compound, system, theory, remark, result
Ir(C2H4)(CO)3 on the (111) surface of iridium, -, r2SCAN+rVV10//rev-vdW-DF2, "the same calculation in rev-vdW-DF2 missed its lab check; a ligand is bound by another atom than usual; some starts fell apart, so it may be short-lived", "ΔE_f [Ir(s), CH4(g), H2O(g), H2(g) reference] 5.11 eV"
substitutional F at the O site in a-InGaZnO with In:Ga:Zn = 3:1:2, "at an O site originally bonded to In at 2.03 Å, In at 2.05 Å, In at 2.08 Å, Fermi level at the conduction band minimum, against ½F2 and ½O2", DFT-HSE06, a learned potential made the glass; not checked against measurements; one site in one model, charged-state formation energy (q = +1) -0.85 eV; charged-state formation energy (q = -1) 0.94 eV